Computed values

ωB97M-V/C-PCM//B3LYP-D4 predicts that Ga-N bond breaking by HCl(aq) in GaN modeled as a GaCl2(H2O)-NH2 cluster (3 additional explicit water molecules, 1 M preassociated etchant, incoming ligand binds to the metal first) (remark: this method missed its lab check; the metal has fewer neighbors than in many solids, so may react far more easily than its film; the metal may hold too few waters; ωB97M-V's barriers on metals are below measured ones) has an overall free-energy barrier ΔG‡ (25 °C, largest climb from the reactants or any earlier minimum) of 41.4 kJ/mol and a common logarithm of the transition-state theory (TST) rate per bond per second with 1 molar pre-associated etchant at 25 °C of 5.5.